Calculated properties

At the r2SCAN level, HgZnSi2Bi4 (space group I-4) shows a density of states within about 0.2 eV of the Fermi level of 0.054 states/eV per atom.

According to rVV10, trigonal H₂Hg₂O₃ (space group P-3m1) (cell parameters taken from H₂Cd₂O₃) has a density of states within about 0.2 eV of the Fermi level of 0.279 states/eV per atom.

At the vdW-DF3-opt1 level, CaAuC2 (space group Amm2) shows a density of states within about 0.2 eV of the Fermi level of 0.284 states/eV per atom and a mean Fermi velocity of 4.710 10⁵ m/s.

At the PBEsol level, tetragonal cobalt distannide (CoSn₂) (space group I4/mcm) (ε_[100] = -1.2%, uniaxial) shows a density of states within about 0.2 eV of the Fermi level of 0.484 states/eV per atom, an energy relative to the unstrained cell of 1.648 meV/atom and a uniaxial stress, positive in tension of -2.415 GPa.

According to HSE06, ThSi2-type yttrium disilicide (space group I4₁/amd) (ε_[100] = +1.5%, uniaxial) has a density of states within about 0.2 eV of the Fermi level of 0.297 states/eV per atom, an energy relative to the unstrained cell of 0.708 meV/atom and a uniaxial stress, positive in tension of 0.572 GPa.

According to PBEsol, rhombohedral SrCrF₆ (space group R-3) (remark: doubtful: it relaxed to a cell whose proportions differ from the given one's by over 8%) has a density of states within about 0.2 eV of the Fermi level of 0.982 states/eV per atom, a spin polarisation near the Fermi level of 100 % and a largest spin moment on one atom of 1.687 μB.

At the r2SCAN+rVV10 level, Ca2CuNiGe2 (space group P-4m2) shows a density of states within about 0.2 eV of the Fermi level of 0.546 states/eV per atom.

At the LDA (VWN) level, Mg3Zr2 (space group R-3m) (+2% biaxial strain in the (0001) plane) shows a density of states within about 0.2 eV of the Fermi level of 0.731 states/eV per atom.

According to HSEsol, Ti4NbCo (space group P4/mmm) has a density of states within about 0.2 eV of the Fermi level of 0.776 states/eV per atom, a spin polarisation near the Fermi level of -0.30 % and a largest spin moment on one atom of 1.529 μB.

At the MS2 level, tetragonal VPt (space group P4/mmm) shows a density of states within about 0.2 eV of the Fermi level of 0.617 states/eV per atom and a mean Fermi velocity of 4.937 10⁵ m/s.

According to HISS, tetragonal MgAuZn₂Se₄ (space group I-42m) (biaxially strained by +2.4% in the (001) plane) has a density of states within about 0.2 eV of the Fermi level of 0.581 states/eV per atom, an energy relative to the unstrained cell of 4.873 meV/atom and a mean in-plane stress, positive in tension of 1.230 GPa.

At the r2SCAN level, hexagonal NbIrGa (space group P-62m) shows a density of states within about 0.2 eV of the Fermi level of 0.359 states/eV per atom.